Q: What does PBEsol+DMFT give for a substitutional zinc impurity at the rhodium site (Zn_Rh) in RhPd2Cu5 (Fmmm, #69) (1-in-4 replacement)?
A: The largest long-lived d-shell local moment in the paramagnetic state is 0.207 Bohr magnetons and the largest instantaneous d-shell moment m_inst is 1.125 Bohr magnetons.

Q: What does hybrid DFT (HSE06) give for a substitutional cadmium impurity at the palladium site (Cd_Pd) (10-fold site) in ScPdSn (P-62c, #190) (1-in-12 replacement) (remark: doubtful)?
A: The substitutional energy is 1.8 eV.

Q: What does DFT (r2SCAN) give for MgZn2HgSSe3 (Pm, #6)?
A: The average electron effective mass is 0.13 m_0.

Task: estimate the hybrid DFT (HSE06) result for the (10-10) surface of Mg3RuPd2Sn3 (P-62m) (13.1 Å film).
Answer: theoretical energy gap 0.0 eV

Experimentally, undoped AgInO2 (R-3m) has a band gap of 2.0 eV.
Q: What does sX-LDA give for a substitutional iron impurity at the indium site (Fe_In) in 3R-AgInO2 (1-in-7 replacement) (remark: doubtful: the run may have ended in a false, metastable or unconverged electronic or spin state)?
A: The theoretical largest E_g near the Fermi energy is 1.756 eV, the theoretical gap between the highest occupied and lowest unoccupied levels is 1.756 eV, the net spin magnetisation per cell is 1 Bohr magnetons and the highest spin moment of any atom is 1.280 Bohr magnetons.

Q: What does hybrid DFT (HSE06) give for the (11-20) surface of KZnSb (P-6m2) (4.5 Å film)?
A: The nearest-neighbor distance averaged over all atoms is 2.788 Å, the geometric slab thickness excluding atomic radii is 2.917 Å and the minimum nearest-neighbour distance is 2.499 Å.

Task: estimate the TASK result for the (110) surface of LiScAuAl (F-43m) (4.5 Å film) (remark: doubtful: the gap is so narrow that the bands may be crossed or inverted).
Answer: theoretical energy gap 0.1 eV

Q: What does r2SCAN+D3(BJ)-ATM give for a neutral S vacancy in a sheet of Ga2TeS (32-atom cell, from the pure elements)?
A: The formation enthalpy is 3.1 eV.

Task: estimate the DFT (r2SCAN) result for a substitutional niobium impurity at the zirconium site (Nb_Zr) (next to 6 Hf and 6 Zr) in HfZr2 (P-62m, #189) (1-in-24 replacement).
Answer: N(E) within ~0.4 eV of E_F 1.015 states/eV per atom

Q: What does DFT (PBEsol) give for a thin film exposing the (010) face of Ba2InPbP (about 10 Å thick, orientation given in the ordered crystal's axes, with gallium in place of the outermost indium)?
A: The nearest-neighbor distance averaged over all atoms is 2.770 Å, the thickness d from the bottommost to the topmost atom is 7.654 Å and the separation between a replacement atom and the closest atom in the rest of the thin film is 2.283 Å.

Task: estimate the DFT (r2SCAN) result for the (100) surface of Tl2TiO3 (Pnma) (12.6 Å film).
Answer: E_vac − E_CBM 2.5 eV

Q: What does r2SCAN+rVV10 give for the (11-20) AgMnSe2 surface (P-3m1, #164) (t_film = 5.6 Å)?
A: The work function Φ is 5.5 eV.